DFT results

Ba2TeH2 [I4/mmm], (101) surface, 12.4 Å film / vdW-DF3-opt2 / ionization potential 2.95 eV
SnPo [F-43m], (110) surface, 7.6 Å film / HSE / ionization potential 4.58 eV
InSb5Se4Te5, sheet / MS1 (remark: doubtful) / ionization potential 5.05 eV
CaThBr6 [Pmma, orthorhombic], sheet, 2 layers / HSE06+D3(BJ) (remark: doubtful: the cell may not be fully relaxed) / ionization potential 7.23 eV
BaPtTeO6(11-20) slab [P312, trigonal], 5.3 Å film / HSE (remark: doubtful: the cells may differ in a second way, such as a distortion that only some of them made, so their differences needn't come from the stated change) / ionization potential 6.92 eV
TlMnAsI6 [P312], (11-20) surface, 14.6 Å film / GAM / ionization potential 5.64 eV
InGaAsSb [P2221], (110) surface, 8.6 Å film / HSE / ionization potential 5.08 eV
GeSi3(110) slab [I-42d, tetragonal], 11.6 Å film, hydrogen-capped / HSEsol+SOC / ionization potential 4.92 eV